[r²SCAN] MgWN2 (space group P63mc): mh* (harmonic average over directions) = 0.590 mₑ
[r²SCAN] Ca2IrZn6 (space group P-3m1, No. 164): average volume per atom = 17.7 Å³ per atom